DFT results

| Formula | Symmetry | Case | Functional | Result |
|---|---|---|---|---|
| CrWN2 | #8 | vanadium substitutional on Cr, 1-in-8 replacement | DFT-PBEsol | density of electronic states g(E) within roughly 0.4 eV on either side of the Fermi level 0.474 states/eV per atom; spin polarization around the Fermi energy 1.15 %; cell spin magnetic moment 1.29 μ_B; largest single-site spin moment (m_max) 2.191 μ_B |
| BaSrGa2Al2 | #99 | - | HISS+SOC | density of electronic states g(E) within roughly 0.4 eV on either side of the Fermi level 0.206 states/eV per atom |
| NaCl-type InTe | - | W substitutional on In (W_In), 1-in-16 replacement | DFT-HSE06 | density of electronic states g(E) within roughly 0.4 eV on either side of the Fermi level 0.356 states/eV per atom |
| Sr2Ag4In3Al | #115 | - | SOGGA11 | density of electronic states g(E) within roughly 0.4 eV on either side of the Fermi level 0.498 states/eV per atom |